First-principles data

Ge2AlSi13 in P1, middle pair by DFT (r2SCAN) → energy change ΔE on forming the pair from isolated defects -0.030 eV
GeSSe in P3m1, 2D form, 2 layers by PET-OMat-S+D3(BJ) (machine-learned potential) → cleavage energy 0.36 J m-2
IrAgTe4 in P2_1/c, (010) surface, 6.6 Å film by DFT (PBEsol) → VBM depth below vacuum 4.69 eV
FeB-type hafnium monosilicide in Pnma by DFT (PBE) → density of states within about 0.4 eV of the Fermi energy 0.286 states/eV per atom